Computed values

PET-OMat-S (machine-learned potential) run on K3ZnHg2Sb3 in R32 finished: bulk elastic modulus = 21 GPa
non-SCC DFTB (tight binding) run on orthorhombic tridymite (SiO2) in C2221, (110) facet, 4.4 Å thick film finished: surface energy γ = 0.71 J/m² [expt.: SiO2 (amorphous): mean surface energy = 0.259 J/m² (296 K, surface in air, HF solution calorimetry)]
PBE+D3(BJ) run on ordered MoSe1.4Te0.6 in Cm, sheet, N = 2 layers finished: calculated minimum direct band gap = 0.962 eV
DFT (LDA) run on Ge2Si in P3m1, (11-20) surface, 7.9 Å film, hydrogen-capped (remark: doubtful: it includes the strain energy of another functional's geometry) finished: E_surf with the bulk solid and H2 molecules as reference states = 0.185 J/m²
DFT-PBEsol run on SnPb3S2Se2, sheet finished: enthalpy of mixing from the two-dimensional end members Sn2SSe and Pb2SSe of the same structure type = 4.154 meV per atom
rev-vdW-DF2 run on GePBr in C2 finished: mean atomic volume = 27.7 Å^3/atom
DFT-r2SCAN run on Ir3Rh in C2/m finished: near-Fermi-level density of states (DOS, window half-width ≈ 0.2 eV) = 0.919 states/eV per atom, average Fermi velocity = 5.931 10⁵ m/s
PBE+D3(BJ) run on TiPtSe4 in P-3m1, Ta substituting for Ti, 1 in 4 finished: near-Fermi-level density of states (DOS, window half-width ≈ 0.4 eV) = 0.348 states/eV per atom
DFT-PBEsol run on Na3As-type Na3Sb, Sr at the Na position (Sr(Na)) (11-fold site), 1/18 substitution finished: lattice parameter a = 5.342 Å, lattice parameter c = 9.641 Å, mean dopant-site bond length (CN = 11) = 3.503 Å, relative change in mean atomic volume = 3.466 %
DFT-PBEsol run on Sc2InY2N5 in Immm, (010) facet, 9.3 Å thick film finished: conduction band minimum below the vacuum level = 3.03 eV
DFT-PBE run on C54 TiSi2 in Fddd, (100) surface, 7.2 Å film finished: mean NN distance = 2.459 Å, vertical distance between the film's topmost and bottommost nuclei = 5.926 Å, minimum nearest-neighbour distance = 2.393 Å
MACE-MPA-0 (machine-learned potential) run on Lu2GeSiO7 in Cm finished: mean atomic volume = 13.2 Å^3/atom
PBE0@PBE run on Ca2OsH6 in Fm-3m, (111) facet, 4.1 Å thick film finished: calculated minimum direct band gap = 4.440 eV
CHGNet 0.3.0 (machine-learned potential) run on TiO2 in Pnma, (001) facet, 18.0 Å thick film finished: surface energy γ = 0.69 J/m² [expt.: TiO2 (rutile, P42/mnm): mean surface energy = 2.2 J/m² (calorimetry)]
r2SCAN+rVV10 run on 3R-WS2, sheet, N = 2 layers (remark: doubtful) finished: conduction band minimum below the vacuum level = 3.92 eV
DFT-PBE run on Ti2AuCu in P4mm, Zr at the Ti position (Zr(Ti)) (next to 2 Au, 4 Cu and 8 Ti), x_Zr = 25% finished: near-Fermi-level density of states (DOS, window half-width ≈ 0.4 eV) = 0.618 states/eV per atom